[DFT-r2SCAN] trigonal Zr₄CNS₂ (No. 164): per-atom electron population of the occupied Zr(4d) states = 2.8, mean energy of the filled zirconium 4d states measured from the Fermi level = -3.62 eV, per-atom electron population of the occupied C(2p) states = 3.3, mean energy of the filled carbon 2p states measured from the Fermi level = -3.70 eV, per-atom electron population of the occupied N(2p) states = 4.1, mean energy of the filled nitrogen 2p states measured from the Fermi level = -5.62 eV
[r2SCAN+rVV10] K7Fe4Te8 (Cc): per-atom electron population of the occupied K(3p) states = 6.0, barycentre of the filled part of the K 3p band referenced to the valence band edge E_v = -14.18 eV, per-atom electron population of the occupied Fe(3d) states = 6.6, barycentre of the filled part of the Fe 3d band referenced to the valence band edge E_v = -3.17 eV, per-atom electron population of the occupied Te(5s) states = 1.8, barycentre of the filled part of the Te 5s band referenced to the valence band edge E_v = -10.53 eV
[DFT-r2SCAN] DyNi2B2C (I4/mmm): per-atom electron population of the occupied Dy(5d) states = 2.0, mean energy of the filled dysprosium 5d states measured from the Fermi level = -4.08 eV, per-atom electron population of the occupied Ni(3d) states = 8.8, mean energy of the filled nickel 3d states measured from the Fermi level = -2.61 eV, per-atom electron population of the occupied B(2p) states = 2.6, mean energy of the filled boron 2p states measured from the Fermi level = -4.95 eV
[DFT-r2SCAN] monoclinic Ba₂Ag₂Ga₃ (No. 12): per-atom electron population of the occupied Ba(5p) states = 6.0, mean energy of the filled barium 5p states measured from the Fermi level = -13.94 eV, per-atom electron population of the occupied Ag(4d) states = 9.8, mean energy of the filled silver 4d states measured from the Fermi level = -5.04 eV, per-atom electron population of the occupied Ga(4s) states = 1.3, mean energy of the filled gallium 4s states measured from the Fermi level = -6.22 eV
[DFT-r2SCAN] Pd5InSi (P4/mmm): per-atom electron population of the occupied Pd(4d) states = 9.3, mean energy of the filled palladium 4d states measured from the Fermi level = -2.83 eV, per-atom electron population of the occupied In(5s) states = 1.1, mean energy of the filled indium 5s states measured from the Fermi level = -6.01 eV, per-atom electron population of the occupied In(5p) states = 1.9, mean energy of the filled indium 5p states measured from the Fermi level = -3.50 eV
[DFT-r2SCAN] tetragonal SmAlGe (No. 109): per-atom electron population of the occupied Sm(5d) states = 2.3, mean energy of the filled samarium 5d states measured from the Fermi level = -2.41 eV, per-atom electron population of the occupied Al(3p) states = 2.1, mean energy of the filled aluminum 3p states measured from the Fermi level = -3.95 eV, per-atom electron population of the occupied Ge(4s) states = 1.2, mean energy of the filled germanium 4s states measured from the Fermi level = -9.97 eV
[DFT-r2SCAN] Hf2Ni3As3 (Pnma): per-atom electron population of the occupied As(4p) states = 3.8, mean energy of the filled arsenic 4p states measured from the Fermi level = -4.85 eV
[DFT-r2SCAN] orthorhombic Cs₅Au₄Cl (No. 71): per-atom electron population of the occupied Cs(5p) states = 6.0, barycentre of the filled part of the Cs 5p band referenced to the valence band edge E_v = -7.72 eV, per-atom electron population of the occupied Au(5d) states = 10, barycentre of the filled part of the Au 5d band referenced to the valence band edge E_v = -1.36 eV, per-atom electron population of the occupied Cl(3p) states = 5.8, barycentre of the filled part of the Cl 3p band referenced to the valence band edge E_v = -1.95 eV
[r2SCAN+rVV10] triclinic C₁₄H₁₆Cu₂I₂N₂S (No. 2): per-atom electron population of the occupied C(2p) states = 2.6, barycentre of the filled part of the C 2p band referenced to the valence band edge E_v = -6.40 eV, per-atom electron population of the occupied S(3p) states = 3.8, barycentre of the filled part of the S 3p band referenced to the valence band edge E_v = -5.01 eV, per-atom electron population of the occupied I(5p) states = 5.5, barycentre of the filled part of the I 5p band referenced to the valence band edge E_v = -2.58 eV
[DFT-r2SCAN] LiCuGa2S4 (I-4): per-atom electron population of the occupied Cu(3d) states = 9.8, barycentre of the filled part of the Cu 3d band referenced to the valence band edge E_v = -1.17 eV, per-atom electron population of the occupied Ga(4s) states = 1.0, barycentre of the filled part of the Ga 4s band referenced to the valence band edge E_v = -8.17 eV, per-atom electron population of the occupied Ga(4p) states = 1.7, per-atom electron population of the occupied S(3p) states = 4.8
[DFT-r2SCAN] HfZrNiIr (F-43m): per-atom electron population of the occupied Hf(5d) states = 3.0, mean energy of the filled hafnium 5d states measured from the Fermi level = -3.15 eV, per-atom electron population of the occupied Zr(4d) states = 3.1, mean energy of the filled zirconium 4d states measured from the Fermi level = -3.09 eV, per-atom electron population of the occupied Ni(3d) states = 8.9, mean energy of the filled nickel 3d states measured from the Fermi level = -2.06 eV
[r2SCAN+rVV10] trigonal Ac₆CdGe₂S₁₄ (No. 143): per-atom electron population of the occupied Cd(4d) states = 10, barycentre of the filled part of the Cd 4d band referenced to the valence band edge E_v = -7.59 eV, per-atom electron population of the occupied Ac(6d) states = 1.8, per-atom electron population of the occupied Ac(5f) states = 0.5, barycentre of the filled part of the Ac 5f band referenced to the valence band edge E_v = -2.58 eV, per-atom electron population of the occupied Ge(4s) states = 1.2
[DFT-r2SCAN] cubic TiCoRhSn (No. 216): per-atom electron population of the occupied Sn(5s) states = 1.3, mean energy of the filled tin 5s states measured from the Fermi level = -9.07 eV, per-atom electron population of the occupied Sn(5p) states = 3.1, mean energy of the filled tin 5p states measured from the Fermi level = -4.21 eV
[DFT-r2SCAN] Nd2(C2O4)(HPO3)2·4H2O (P-1): per-atom electron population of the occupied P(3p) states = 1.4, barycentre of the filled part of the P 3p band referenced to the valence band edge E_v = -4.95 eV, per-atom electron population of the occupied O(2p) states = 4.9, barycentre of the filled part of the O 2p band referenced to the valence band edge E_v = -2.73 eV
[DFT-r2SCAN] monoclinic Pr₂AuP₂O (No. 12): per-atom electron population of the occupied Pr(5d) states = 1.7, mean energy of the filled praseodymium 5d states measured from the Fermi level = -3.90 eV, per-atom electron population of the occupied Au(5d) states = 9.5, mean energy of the filled gold 5d states measured from the Fermi level = -5.65 eV, per-atom electron population of the occupied P(3p) states = 3.8, mean energy of the filled phosphorus 3p states measured from the Fermi level = -3.49 eV
[DFT-r2SCAN] Ni8P2S (C2/m): per-atom electron population of the occupied Ni(3d) states = 8.9, mean energy of the filled nickel 3d states measured from the Fermi level = -2.29 eV, per-atom electron population of the occupied P(3p) states = 3.8, mean energy of the filled phosphorus 3p states measured from the Fermi level = -6.30 eV, per-atom electron population of the occupied S(3p) states = 4.6, mean energy of the filled sulfur 3p states measured from the Fermi level = -6.99 eV